Computed values

Task: estimate the LAK on r2SCAN geometries result for an O atom (neighbours In at 2.09 Å (which has 4 O), Zn at 2.13 Å (5 O), In at 2.14 Å (4 O), Zn at 2.15 Å (4 O); 3.6 Å from the defect) at an O vacancy (charge +1; the missing O was bonded to 1 In, 1 Ga and 1 Zn; nearest metals In at 1.8 Å, Zn at 2.1 Å, Ga at 2.8 Å, In at 3.0 Å and Ga at 3.3 Å) in low-density non-crystalline InGaZnO₄ (mass density 5.24 g/cm³) (remark: a learned potential made the glass; this form is never the stable one in HSE06).
Answer: s-orbital spin population in the atom's PAW sphere 0.006 electrons and p-orbital spin population in the atom's PAW sphere 0.056 electrons